CuSi4P3 in Amm2, No. 38 was studied in r²SCAN, where its formation energy equals -0.18 eV/atom.
BaHf2O5 in I4/mcm, No. 140 was studied in r²SCAN, where its formation energy equals -3.47 eV/atom.
Ho3Mg3CuAu2 in P-62m, No. 189 was studied in r²SCAN, where its formation energy equals -0.58 eV/atom.
Within r²SCAN+rVV10, ScAl(OH)6 in Pc, No. 7 is found to have a formation energy of -1.98 eV/atom.
Within r²SCAN, CsFeNiSb2 in Pmma, No. 51 is found to have a formation energy of -0.22 eV/atom.
Within PBE, FeNiP in P-62m is found to have a formation energy of -0.48 eV/atom.
Within r²SCAN+U, MnB2O4 in I-42d, No. 122 is found to have a formation energy of -2.30 eV/atom.
Within r²SCAN+rVV10, SrCa2F6 in P-3m1, No. 164 is found to have a formation energy of -4.29 eV/atom.
Within r²SCAN, Mn2FeSe4 in I-42m, No. 121 is found to have a formation energy of -0.60 eV/atom.
RbAgI3 in P2_1/c, No. 14 was studied in r²SCAN, where its formation energy equals -0.81 eV/atom.
Within r²SCAN+rVV10, GdMg5Bi4 in P-3m1, No. 164 is found to have a formation energy of -0.42 eV/atom.
Within PBE, Sc3RhPt2Sn3 in P-62m, No. 189 is found to have a formation energy of -0.99 eV/atom.